cubic GaAl3P4 (gallium aluminum phosphide) in P-43m, Zr-on-Al substitution (ZrAl), an ordered alloy, with the pure elements as reservoirs by rev-vdW-DF2 with HSE06 band edges (remark: not checked against measurements) → formation energy with Fermi level in mid gap 0.98 eV, most stable charge with Fermi level in mid gap 1 e
zircon (ZrSiO4), In-on-Si substitution (InSi), with the pure elements as reservoirs by DFT-HSE06 (remark: not checked against measurements) → formation energy with Fermi level in mid gap 6.70 eV, most stable charge with Fermi level in mid gap -1 e, formation energy with Fermi level at valence band top (charge -1) 9.93 eV, formation energy with Fermi level at valence band top (charge -3) 21.89 eV
rhombohedral lanthanum aluminum oxide, Au interstitial (Au(i)), with the pure elements as reservoirs by rev-vdW-DF2 with HSE06 band edges (remark: a lower state may be missing; not checked against measurements) → formation energy with Fermi level in mid gap 9.27 eV, most stable charge with Fermi level in mid gap 1 e
m-hafnium dioxide, Ce-on-Hf substitution (CeHf), with the pure elements as reservoirs by DFT-HSE06 (remark: a hybrid suits this metal reservoir poorly; not checked against measurements) → formation energy with Fermi level in mid gap 0.64 eV, most stable charge with Fermi level in mid gap 0.00 e, formation energy with Fermi level at valence band top (charge 0) 0.64 eV, formation energy with Fermi level at valence band top (charge -1) 4.27 eV
cubic Zn4SeS3 in P-43m, Fe-on-Zn substitution (FeZn), an ordered alloy, with the pure elements as reservoirs by r2SCAN with HSE06 band edges (remark: not checked against measurements) → formation energy with Fermi level in mid gap 1.13 eV, most stable charge with Fermi level in mid gap 0.00 e
orthorhombic antimony(III) selenide, S-on-Se substitution (SSe), on the 4c site with 3 Sb neighbours at a mean 2.76 Å, with the pure elements as reservoirs by rev-vdW-DF2 with HSE06 band edges (remark: not checked against measurements) → formation energy with Fermi level in mid gap -0.04 eV, most stable charge with Fermi level in mid gap 0.00 e
MgZnSe2 in P-4m2, La on Zn's site, an ordered alloy, with the pure elements as reservoirs by DFT-HSE06 (remark: a hybrid suits this metal reservoir poorly; not checked against measurements) → formation energy with Fermi level in mid gap -1.87 eV, most stable charge with Fermi level in mid gap 1 e, formation energy with Fermi level at valence band top (charge +1) -3.34 eV
rock salt lead(II) selenide in Fm-3m, N-on-Se substitution (NSe), with the pure elements as reservoirs by r2SCAN+rVV10 with HSE06 band edges (remark: not checked against measurements) → formation energy with Fermi level in mid gap 3.44 eV, most stable charge with Fermi level in mid gap -1 e
cubic In3AlAs4 (indium aluminum arsenide) in P-43m, Li-on-In substitution (LiIn), an ordered alloy, with the pure elements as reservoirs by rev-vdW-DF2 with HSE06 band edges (remark: not checked against measurements) → formation energy with Fermi level in mid gap 0.67 eV, most stable charge with Fermi level in mid gap -2 e
tetragonal BaTiO3 in P4mm, Ca on Ba's site, with the pure elements as reservoirs by r2SCAN with HSE06 band edges (remark: the perfect host is probably unstable at 0 K; not checked against measurements) → formation energy with Fermi level in mid gap 0.24 eV, most stable charge with Fermi level in mid gap 0.00 e
zinc blende boron phosphide, Te-on-P substitution (TeP), with the pure elements as reservoirs by r2SCAN with HSE06 band edges (remark: not checked against measurements) → formation energy with Fermi level in mid gap 3.31 eV, most stable charge with Fermi level in mid gap 1 e
Aurivillius-phase SBT in Cmc21, B interstitial (B(i)), with the pure elements as reservoirs by DFT-HSE06 (remark: a lower state may be missing; not checked against measurements) → formation energy with Fermi level in mid gap -4.34 eV, most stable charge with Fermi level in mid gap 3 e, formation energy with Fermi level at valence band top (charge +3) -9.97 eV, formation energy with Fermi level at valence band top (charge +1) -2.72 eV
magnesium aluminum oxide spinel, vanadium-on-Mg substitution, with the pure elements as reservoirs by rev-vdW-DF2 with HSE06 band edges (remark: not checked against measurements) → formation energy with Fermi level in mid gap 2.16 eV, most stable charge with Fermi level in mid gap 1 e
cubic InAl3P4 (indium aluminum phosphide) in P-43m, Y-on-Al substitution (YAl), an ordered alloy, with the pure elements as reservoirs by rev-vdW-DF2 with HSE06 band edges (remark: not checked against measurements) → formation energy with Fermi level in mid gap -0.03 eV, most stable charge with Fermi level in mid gap 0.00 e
rutile GeO2 in P42/mnm, P on O's site, with the pure elements as reservoirs by DFT-HSE06 (remark: not checked against measurements) → formation energy with Fermi level in mid gap 5.28 eV, most stable charge with Fermi level in mid gap 5 e, formation energy with Fermi level at valence band top (charge +5) -4.16 eV, formation energy with Fermi level at valence band top (charge +3) -0.14 eV, formation energy with Fermi level at valence band top (charge +1) 5.12 eV, formation energy with Fermi level at valence band top (charge 0) 7.76 eV
cubic boron arsenide, Te-on-As substitution (TeAs), with the pure elements as reservoirs by rev-vdW-DF2 with HSE06 band edges (remark: not checked against measurements) → formation energy with Fermi level in mid gap 2.31 eV, most stable charge with Fermi level in mid gap 1 e
rhombohedral bismuth(III) telluride in R-3m, Ag-on-Bi substitution (AgBi), with the pure elements as reservoirs by r2SCAN+rVV10 with HSE06 band edges (remark: not checked against measurements) → formation energy with Fermi level in mid gap 0.93 eV, most stable charge with Fermi level in mid gap -2 e
GaAl7N8 in Cm, interstitial Li, an ordered alloy, with the pure elements as reservoirs by rev-vdW-DF2 with HSE06 band edges (remark: a lower state may be missing; not checked against measurements) → formation energy with Fermi level in mid gap 1.18 eV, most stable charge with Fermi level in mid gap 1 e
sphalerite (zinc(II) sulfide), Ga-on-Zn substitution (GaZn), with the pure elements as reservoirs by r2SCAN with HSE06 band edges (remark: not checked against measurements) → formation energy with Fermi level in mid gap 0.47 eV, most stable charge with Fermi level in mid gap 1 e
monoclinic BiSbTe3 in P2/m, W interstitial (W(i)), an ordered alloy, with the pure elements as reservoirs by rev-vdW-DF2 with HSE06 band edges (remark: an unsure finite-size correction; a lower state may be missing; not checked against measurements) → formation energy with Fermi level in mid gap 2.99 eV, most stable charge with Fermi level in mid gap 0.00 e
cubic InAl3As4 (indium aluminum arsenide) in P-43m, Hf-on-Al substitution (HfAl), an ordered alloy, with the pure elements as reservoirs by r2SCAN with HSE06 band edges (remark: not checked against measurements) → formation energy with Fermi level in mid gap 0.73 eV, most stable charge with Fermi level in mid gap 1 e
Ge4SeS3 in P-1, vanadium (V, which isn't a vacancy) on Ge's site, an ordered alloy, on the 2i site with 3 S neighbours at a mean 2.44 Å, with the pure elements as reservoirs by rev-vdW-DF2 with HSE06 band edges (remark: not checked against measurements) → formation energy with Fermi level in mid gap 0.05 eV, most stable charge with Fermi level in mid gap 0.00 e
cubic Al4Sb3As in P-43m, Ni interstitial (Ni(i)), an ordered alloy, with the pure elements as reservoirs by r2SCAN+rVV10 with HSE06 band edges (remark: a lower state may be missing; not checked against measurements) → formation energy with Fermi level in mid gap 1.19 eV, most stable charge with Fermi level in mid gap 0.00 e
orthorhombic silicon carbodiimide nitride in Aea2, Rh-on-C substitution (RhC), with the pure elements as reservoirs by r2SCAN with HSE06 band edges (remark: not converged with the cell's size; not checked against measurements) → formation energy with Fermi level in mid gap 5.44 eV, most stable charge with Fermi level in mid gap -1 e
cubic Ga7AlAs8 (gallium aluminum arsenide) in F-43m, Zn-on-Ga substitution (ZnGa), an ordered alloy, on the 24g site with 4 As neighbours at a mean 2.46 Å, with the pure elements as reservoirs by r2SCAN with HSE06 band edges (remark: not checked against measurements) → formation energy with Fermi level in mid gap 0.32 eV, most stable charge with Fermi level in mid gap -1 e
monoclinic InAl7N8 (indium aluminum nitride) in Cm, Sc-on-In substitution (ScIn), an ordered alloy, with the pure elements as reservoirs by r2SCAN with HSE06 band edges (remark: not checked against measurements) → formation energy with Fermi level in mid gap -3.52 eV, most stable charge with Fermi level in mid gap 0.00 e
cubic Ga3AlP4 (gallium aluminum phosphide) in P-43m, C-on-Ga substitution (CGa), an ordered alloy, with the pure elements as reservoirs by r2SCAN with HSE06 band edges (remark: not checked against measurements) → formation energy with Fermi level in mid gap 4.70 eV, most stable charge with Fermi level in mid gap 1 e
MgZn3Se4 in P-43m, Ta on Mg's site, an ordered alloy, with the pure elements as reservoirs by rev-vdW-DF2 with HSE06 band edges (remark: not checked against measurements) → formation energy with Fermi level in mid gap 3.56 eV, most stable charge with Fermi level in mid gap 1 e
zinc blende aluminum antimonide, Ag interstitial (Ag(i)), with the pure elements as reservoirs by DFT-HSE06 (remark: a lower state may be missing; not checked against measurements) → formation energy with Fermi level in mid gap 1.33 eV, most stable charge with Fermi level in mid gap 1 e, formation energy with Fermi level at valence band top (charge +1) 0.46 eV, formation energy with Fermi level at valence band top (charge 0) 1.82 eV
cubic cadmium telluride, Bi-on-Cd substitution (BiCd), with the pure elements as reservoirs by DFT-HSE06 (remark: not checked against measurements) → formation energy with Fermi level in mid gap 1.59 eV, most stable charge with Fermi level in mid gap 1 e, formation energy with Fermi level at valence band top (charge +1) 0.80 eV, formation energy with Fermi level at valence band top (charge 0) 2.32 eV
CdI2-type hafnium disulphide, Re-on-Hf substitution (ReHf), with the pure elements as reservoirs by r2SCAN+rVV10 with HSE06 band edges (remark: not checked against measurements) → formation energy with Fermi level in mid gap 4.87 eV, most stable charge with Fermi level in mid gap 0.00 e
orthorhombic MgZnO2 (magnesium zinc oxide) in Pmc21, Al interstitial (Al(i)), an ordered alloy, with the pure elements as reservoirs by rev-vdW-DF2 with HSE06 band edges (remark: a lower state may be missing; an unsure finite-size correction; not checked against measurements) → formation energy with Fermi level in mid gap -1.62 eV, most stable charge with Fermi level in mid gap 3 e